First-principles data

1. Ta(NMe2)5 adsorbed on GaN(0001), with OH on three in four of the top Ga atoms and H2O on the rest, molecularly adsorbed at 0.95 per nm²: r²SCAN+rVV10 (remark: the slab has an unscreened polarization field; the surface is metastable, as it has a lower form) shortest nonbonded C···H distance between adsorbate C and surface H 2.54 Å, maximum adsorption-induced Ta–N bond length change 0.020 Å